Computed values

WSi2 [I4/mmm, No. 139] | DFT-PBEsol (remark: not checked against measurements; may not be converged with the cell's size) | Schottky defect formation energy per formula unit (defects far apart) 6.00 eV | antisite pair formation energy (defects far apart) 8.72 eV | Si Frenkel pair formation energy (defects far apart) 7.93 eV